Calculated properties

[LDA] ordered HfSe1.5Te0.5 in P3m1, P replacing Se (site 3 of 3), 1-in-12 replacement (remark: doubtful: it includes the strain energy of another functional's geometry): substitution energy = 1.60 eV
[PET-OMAD-S (machine-learned potential)] Ga5As4Bi in Cm, Se replacing As (site 2 of 2), 1-in-12 replacement: substitution energy = -0.16 eV
[PBE] Ga4AlAs5 in R3m, Cd substituting for Ga (site 4 of 4), 1 in 16: substitution energy = 1.10 eV
[PET-OMat-S (machine-learned potential)] HfZrGe2O8 in I-4, Si replacing Ge (site 2 of 2), 1-in-4 replacement: substitution energy = -2.98 eV
[PBE+D3(BJ)] HfTiSSe3 in P3m1, As substituting for Se (site 3 of 3), 1 in 12: substitution energy = 1.60 eV
[TPSS] zeta′-Au5Sn, Cd replacing Sn, 1-in-4 replacement (remark: doubtful: it includes the strain energy of another functional's geometry): substitution energy = 0.06 eV
[LDA] orthorhombic Ca2Si, Na replacing Ca (4-fold site), 1-in-16 replacement (remark: doubtful: it includes the strain energy of another functional's geometry): substitution energy = 1.13 eV
[RPBE] SrAl4 in I4/mmm, Ba replacing Sr, 1-in-5 replacement (remark: doubtful: it includes the strain energy of another functional's geometry): substitution energy = 0.01 eV